First-principles data

- Ca1 Hf1 Ir1 Zn1 [F4̄3m], neutral Zn antisite on the Hf site, 32-atom host supercell, chemical potentials taken from the elemental phases: LDA (remark: doubtful: it includes the strain energy of another functional's geometry) formation energy E_f 0.8 eV
- L12-ordered CuPt₃: MEAM (force field) average volume per atom 14 Å³ per atom
- Al1 Ga1 In2 S6 [R3], neutral Al antisite on the In site (site 2 of 2), 30 atoms/cell: HSE03 calculated largest energy gap near the Fermi level 1.798 eV, calculated energy gap between occupied and unoccupied states 1.798 eV
- 2H-tantalum disulphide, neutral Ta monovacancy, S-rich limit, 24-atom supercell: MACE-MPA-0 (machine-learned potential) (remark: doubtful: it includes the strain energy of another functional's geometry) formation energy E_f 2.0 eV